r2SCAN predicts that the (100) tetragonal Pd₂TiO₆ surface (No. 136) has a surface energy γ of 1.6 J m⁻².

G₀W₀@r²SCAN gives tetragonal NiRuSi₄ (No. 123) a G0W0 quasiparticle lifetime of electrons 2 eV above the Fermi level of 15.3 fs, an inelastic mean free path (IMFP) of 2 eV electrons from G₀W₀ of 7.1 nm, an inelastic mean free path (IMFP) of 5 eV electrons from G₀W₀ of 2.2 nm, a quasihole lifetime at 2 eV from one-shot GW of 6.3 fs and an inelastic mean free path (IMFP) of 2 eV holes from G₀W₀ of 2.3 nm.

Boltzmann equation in PET-MAD, on a structure that the potential relaxed and DFT didn't predicts that monoclinic AuSbS₂ (No. 15) (temperature: 300) has a relative coherence contribution to the lattice thermal conductivity at 300 K (BTE, machine-learned potential) of 24.00 %, a relative contribution of four-phonon processes to the scattering of heat-carrying modes at 300 K, from the Boltzmann transport equation with a machine-learned potential of 12.0 %, a phonon mean-free-path at a normalised accumulated thermal conductivity of 0.5 at 300 K (Peierls–Boltzmann equation, ML interatomic potential) of 5.8 nm, a lattice thermal conductivity along the a axis at 300 K from the Boltzmann transport equation with a machine learning interatomic potential of 0.46 W m-1 K-1, a lattice thermal conductivity along the b axis at 300 K from the Boltzmann transport equation with a machine-learning potential of 0.33 W m-1 K-1 and a phonon thermal conductivity along the c axis at 300 K from the BTE with an ML potential of 0.62 W m-1 K-1.

r²SCAN+U predicts that monoclinic NaCa₂Ni₂V₂O₈(AsO₄) (No. 14) has a theoretical density of 3.94 g/cm³ and a formation energy ΔE_cp relative to the most competing phases of 13 meV/atom.